crystal, symmetry, method, DOS within ~0.4 eV of EF [states/eV per atom]
Nb5VCN5, No. 156, r2SCAN-L, 0.321
BaSrCu2Sb2, Imm2, optB86b-vdW, 0.222
BeZnPb2P2As2, No. 1, optB86b-vdW, 0.090
alpha-Ti3C2Si, -, HSE06, 0.249